## tetragonal HfTiAg (P4/nmm, No. 129)
vdW-DF results
remark: doubtful: it includes the strain energy of another functional's geometry
total energy with respect to the I4mm structure: 85.54 meV per atom